{"compound": "[VOF(OH)₃]²⁻ dissolved in water", "system": "distorted square pyramidal, doublet", "method": "B3LYP-D4/C-PCM with no outer waters", "V–F bond length [Å]": 1.948, "V–oxo bond length [Å]": 1.640, "shortest V–OH bond length [Å]": 1.938, "largest V–O(hydroxido) bond distance [Å]": 1.952}